Ag3CuTi4Zr4 (Cm) by r2SCAN => mean density of states in a window of roughly ±0.4 eV centred on EF 0.760 states/eV per atom, alloy formation enthalpy from the I4mm parent compounds ZrTiAg and ZrTiCu 14.38 meV per atom
Ti9VSi6 (P312), neutral O interstitial, 32-atom cell, from the pure elements by HSE06 (remark: doubtful: it includes the strain energy of another functional's geometry) => formation energy -5.34 eV
Ga2NiRhSr(100) surface (I-4m2), 8.2 Å thin film by r2SCAN => mean density of states in a window of roughly ±0.2 eV centred on EF 0.507 states/eV per atom
Ca2Zn4AlGe3 (P-4m2), Ga substituting for Ge (5-fold site), 1 in 12 by LDA => mean density of states in a window of roughly ±0.4 eV centred on EF 0.214 states/eV per atom
rocksalt SnTe (Fm-3m), point defect Mg_Sn, 1 out of 16 by r2SCAN+rVV10 => substitutional energy -1.22 eV
MoWSeTe3 (P3m1), point defect Sb_W (next to 6 Se), 12.5% Sb substitution by LDA => calculated largest spacing between adjacent energy levels near the Fermi level 0.327 eV, calculated energy of the lowest unoccupied state relative to the highest occupied state 0.000 eV
LaLu2NbO7 (Cmcm) by SevenNet-0 (machine-learned potential) (remark: doubtful: the cell and its end members may not have kept one structure) => alloy formation enthalpy from the Cmcm parent compounds La3NbO7 and Lu3NbO7 -40.79 meV per atom
Al2CuPt2Ru (P-4m2), neutral point defect Al_i, 24-atom host supercell by r2SCAN => mean density of states in a window of roughly ±0.4 eV centred on EF 0.593 states/eV per atom
Cu4Pt3Co (P-1) by HSE06 => mean density of states in a window of roughly ±0.4 eV centred on EF 0.256 states/eV per atom, spin polarization near EF -5.72 %, maximum local spin moment 2.360 μ_B
Ga3NiY3Si2(10-10) surface (P-62m), 5.9 Å thin film by r2SCAN => surface energy γ 1.16 J/m2
Pt5Cu (Cmmm), (010) surface, 17.4 Å film by BEEF-vdW => surface energy γ 1.75 J/m2
ScCoNiGe2 (I-4m2), (100) surface, 3.8 Å film by HSE06 (remark: doubtful) => maximum local spin moment 1.836 μ_B
RhNb(010) surface (P2_1/m), 11.4 Å thin film by r2SCAN => surface energy γ 2.44 J/m2
In3Sr7O2 (P2/m), neutral point defect v_In (next to 12 Sr), 24-atom host supercell by HSE06 => mean density of states in a window of roughly ±0.4 eV centred on EF 0.288 states/eV per atom
OsOCl2 (Immm), atomically thin sheet, 2 layers thick by rVV10 (remark: doubtful) => work function 5.19 eV
Pt2B (P6_3/mmc), point defect Co_Pt, 1 out of 16 by PBEsol+SOC (remark: doubtful) => net spin magnetisation per cell 1.505 μ_B
Hf2Zr2C3 (P-1), (001) surface, 16.8 Å film by r2SCAN => avg. NN distance rNN 2.243 Å, film thickness t from the outermost nuclear positions 15.23 Å, shortest interatomic distance d_min 2.197 Å
MoW5Ta (Fmm2) by HSEsol => mean density of states in a window of roughly ±0.4 eV centred on EF 0.332 states/eV per atom
Mg2Cd3STe4 (Cm) by PBEsol => B0 42 GPa
Ir2NiRu5Cu4 (Cm) by MACE-MPA-0 (machine-learned potential) => formation energy from the elements 0.12 eV per atom
Ca2RaAs2 (P-3m1) by HISS => calculated minimum vertical band gap 2.466 eV
AlCo3Zr2(10-10) surface (P6_3/mmc), 13.1 Å thin film by HSE06 => calculated energy band gap 0.00 eV
Ti7CN6 (C2/m) by HSEsol => mean density of states in a window of roughly ±0.4 eV centred on EF 0.315 states/eV per atom
Zn2Sc (P6_3/mmc), neutral point defect v_Zn (12-fold site), 36-atom host supercell by r2SCAN => average nearest-neighbor outward relaxation at the defect site -0.004 Å, max. displacement of host atoms 0.079 Å
BaRhTeO6 (P312), (11-20) surface, 10.5 Å film by r2SCAN => avg. NN distance rNN 1.964 Å, film thickness t from the outermost nuclear positions 10.34 Å, shortest interatomic distance d_min 1.738 Å
Mg3Y3PdCuGa (P3), neutral N interstitial, 27-atom cell, from the pure elements by r2SCAN => formation energy -2.08 eV
MgTe(010) surface (Pmmn), 14.0 Å thin film by SCAN+rVV10 (remark: doubtful: it includes the strain energy of another functional's geometry) => surface energy γ 0.33 J/m2
AlZr3CN (P-3m1), point defect Ta_Zr (next to 3 C), 1 out of 18 by HSE06 => mean density of states in a window of roughly ±0.4 eV centred on EF 0.301 states/eV per atom
CdCsAs(100) surface (P4/nmm), 6.9 Å thin film by r2SCAN+rVV10 => surface energy γ 0.50 J/m2
Mo10CuRhAl4 (I-42m) by PBEsol => formation energy from the elements -0.13 eV per atom
GaRh5Y6(001) surface (Immm), 14.5 Å thin film by MACE-MPA-0 (machine-learned potential) => surface energy γ 1.07 J/m2
Sc2Y2Ge2N(100) surface (I4/mmm), 6.4 Å thin film by r2SCAN => surface energy γ 1.55 J/m2